{"formula": "amorphous Si3N4 with 4.3 NH2 and 4.3 NH per nm²", "case": "reaction N-H* + Ge2H6 → N-GeH2(GeH3)* + H2, 1.16 nm² cell, gas at 10 Pa", "xc": "transition-state theory on ωB97M-V//r2SCAN+rVV10", "remark": "r2SCAN+rVV10 missed its lab check on sticking probabilities; its edge-sharing tetrahedra may be unusually reactive; one patch of a glass that a learned potential made; the slab has a lower form; with estimated vibrations", "common logarithm of the forward reaction rate coefficient (per second, from the adsorbed state) at 250 °C": -6.2}
{"formula": "a-SiO2 (4.1 OH/nm²)", "case": "reaction CoCp(CO)2 → Co(C5H5)(CO)* + CO (CoCp(CO)2 = dicarbonyl(cyclopentadienyl)cobalt), at a gas pressure of 10 Pa, in a 1.45 nm² simulation cell", "xc": "transition-state theory on ωB97M-V//r2SCAN+rVV10", "remark": "r2SCAN+rVV10 missed its lab check on sticking probabilities; one patch of a glass that a learned potential made; the slab has a lower form; with estimated vibrations", "common logarithm of the forward reaction rate coefficient (per second, from the adsorbed state) at 250 °C": -4.6}
{"formula": "bare Ru(0001)", "case": "reaction AlMe3 → C3H8Al* + H* (by C-H scission; AlMe3 = trimethylaluminium) at a full inhibitor layer of acetic acid (bound by AcOH → C2H3O2* + ½ H2; 7.6 per nm²), 1.57 nm² cell, gas at 10 Pa", "xc": "transition-state theory on rev-vdW-DF2//r2SCAN+rVV10", "remark": "not checked against measurements; from a constrained structure, not a true saddle; the inhibitors move aside, over an unknown barrier; with estimated vibrations", "common logarithm of the forward reaction rate coefficient (per second, from the adsorbed state) at 250 °C": -17.8}
{"formula": "a-HfO2 (6.7 OH/nm²)", "case": "reaction O-H* + HfCp(NMe2)3 → O-Hf(C5H5)(NMe2)2* + HNMe2 (HfCp(NMe2)3 = (cyclopentadienyl)tris(dimethylamido)hafnium) at a full inhibitor layer of butylphosphonic acid (bound by BuPO3H2 + OH* → PC4H10O3* + H2O; 3.3 per nm²), at a gas pressure of 10 Pa, in a 1.19 nm² simulation cell", "xc": "transition-state theory on HSE06-D3(BJ)//r2SCAN+rVV10", "remark": "not checked against measurements; from a constrained structure, not a true saddle; one patch of a glass that a learned potential made; with estimated vibrations", "common logarithm of the forward reaction rate coefficient (per second, from the adsorbed state) at 250 °C": -38.9}